m-zirconia, substitutional cobalt impurity at the zirconium site, charge -1, spin 2, about C1 symmetry, nucleus: O with 3 Zr at 2.11 to 2.21 Å and 1 Co at 2.33 Å, 2.33 Å from the atom with the most spin by HSE06 -> a_iso(¹⁷O) -7.30 MHz, axial component of the ¹⁷O hyperfine tensor, (A∥ − A_iso)/2 -2.32 MHz, oxygen-17 quadrupole coupling constant (QCC) -1.26 MHz, η 0.31, local spin population from Voronoi analysis 0.042 electrons, local s-channel spin population (PAW-sphere projection) 0.004 electrons
In–N bond cleavage in In(OH)2(H2O)-NHIn(OH)2(H2O) (a cluster model of InN) by OH⁻ in aqueous solution, hydrolytic pathway, 1 M etchant, 3 added explicit waters by PBE0-D3(BJ)/SMD//B3LYP-D4 (remark: this method missed its lab check; the metal has fewer neighbors than in many solids, so may react far more easily than its film; the metal may hold too few waters; ωB97M-V's barriers on metals are below measured ones; forms with a further bridge, which can be much lower, were left out) -> largest free energy barrier at 25 °C measured from the reactants or any preceding minimum 62.0 kJ mol⁻¹, common logarithm of the transition-state theory (TST) rate per bond per second in 1 molar etchant at 25 °C 1.9
water-solvated [HfF4(H2O)4] complex, trigonal dodecahedral, S = 0 by ωB97M-V/SMD//B3LYP-D4 with 12 explicit outer waters -> total outer-water charge (IAO) 0.11 e
O-deficient t-ZrO2 (P42/nmc) with 3.12% of O sites vacant and uncompensated, sharing the in-plane lattice of the polar phase's (111) film at -2% biaxial strain, in the orientation where its own energy is lowest, Zr32O62 computational cell by r2SCAN+rVV10 -> average bond length l_av of O 2.145 angstrom